Calculated properties

## gas-phase reaction Hf(NMe2)3(OMe) → HfH(NMe2)3 + HCHO
ωB97M(2)//PBE0-D3(BJ) results
remark: not checked against measurements; the saddle lies below the separated products
ΔH‡ (298 K), one step: 235.4 kJ mol⁻¹

## gas-phase elimination of an atomic hydrogen anion from RhH3⁻ to leave RhH2
ωB97M-V//ωB97X-D3(BJ) results
remark: not checked against measurements
dissociation energy at 0 K: 2.59 eV

## amorphous InGaZnO4 with a surface OH density of 6.9 nm⁻², surface O atom (bonded to Zn and Ga, and to Si of the adsorbate; 0.5 Å below the adsorbate-free surface's top heavy atom) beside intact adsorbed Si(OEt)4, coverage 0.86 per nm²
HSE06 ΔSCF on r²SCAN+rVV10 geometries results
remark: its lab check passed, but had no case like this; one small patch, and a learned potential made the glass; the surface is metastable, as it has a lower form; partly dissociated, with a bond stretched by over 18%; a bond of the surface opens
O 1s XPS binding energy referred to the vacuum level of the surface before adsorption and calibrated to a single measured peak: 535.66 eV
O 1s binding energy shift relative to the substrate peak: 1.12 eV

## clean Ge(111)-(2×2) with adatoms, reaction AsH3(g) → AsH2* + H* (dissociative adsorption; AsH2 goes to the Ge adatom and H to the Ge rest atom) at an adatom and the nearest rest atom (bare Ge and bare Ge), 1.66 nm² cell
rev-vdW-DF2//r²SCAN+rVV10 results
remark: r2SCAN+rVV10 missed its lab check on barriers
activation barrier relative to the adsorbed state: 0.43 eV
transition-state energy relative to the separated reactants: 0.17 eV
energy barrier of the reverse step: 0.97 eV
overall energy barrier (largest rise from any state to a later one): 0.43 eV

## gas-phase reaction TeMeCl → TeCl + Me
a collision-limit estimate on ωB97M-V//PBE0-D3(BJ) results
remark: not checked against measurements; spin-orbit coupling is treated only roughly
common logarithm of an upper bound on the high-pressure-limit rate constant in s⁻¹ at 200 °C: -7.0
common logarithm of an upper bound on the high-pressure-limit rate constant in s⁻¹ at 300 °C: -2.9
common logarithm of an upper bound on the high-pressure-limit rate constant in s⁻¹ at 400 °C: 0.1

## amorphous In-Ga-Zn-O (In:Ga:Zn = 1:1:4), In atom (bonded to 5 O; 2.56 Å from the defect) at interstitial H (charge +1; as a hydroxyl; nearest metals Zn at 2.3 Å, Ga at 2.5 Å, Zn at 2.5 Å, In at 2.6 Å and Zn at 2.9 Å)
DFT-r2SCAN results
remark: such values missed their lab check, which had only other elements; a learned potential made the glass; includes a lasting rearrangement of the glass
C_Q(¹¹⁵In): 95 MHz
EFG asymmetry parameter η: 0.61

## cubic Cu (space group Fm-3m), molybdenum as a solute on the (111) face, unreconstructed, with the A step (close-packed, with a square microfacet), on the vicinal (557) surface with terraces 12.4 Å wide, one Mo per 7.6 Å of step, with Mo as an adatom on the terrace, in an hcp hollow
DFT-PBEsol results
Mo magnetic moment: 3.4 μB

## gas-phase dissociative ionization e⁻ + SiH3(NMe2) → SiH3 + NMe2⁺ + 2 e⁻
ωB97M-V//ωB97X-D3(BJ) results
remark: not checked against measurements; a ground state's spin is unsure; the ion is taken intact, though it has a lower isomer
Eth (thermochemical, 0 K): 12.65 eV